DFT results

One impact of a neutral 25 eV Ne atom on fluorinated monoclinic HfO2(-111) surface with 18.3 F atoms per nm² (θ = 0°, impact point 0.1 Å from the uppermost Hf atom, impact parameter 0.54 Å to an F at +1.8 Å and 0.10 Å to an Hf at 0 Å relative to the top, Ts = 0 K) was studied in r2SCAN molecular dynamics (remark: one trajectory, not a mean), where its E_kin of the remaining atoms at the final time step (205 fs) equals 6.13 eV, its ΔE_pot at end of run (205 fs) equals 10.70 eV and its total energy absorbed by the damping that represents the bulk at the final time of 205 fs equals 3.97 eV.

The reaction Si-O + H2 → Si-H + H-O of one molecule with one Si-O bond in ZrSiO4 glass (at one 1.59 Å bond between the attacked Si (bonded to 4 O) and the leaving O (bonded to 1 Si and 1 Zr, bond angle 126°), selected for its low transition state) was studied in PBE0-D3(BJ) on r2SCAN+rVV10 geometries (remark: not checked against measurements; a learned potential made the glass; the search is unsure in glasses with a metal), where its ΔE(free molecule + empty glass → pre-reaction complex) equals -0.03 eV.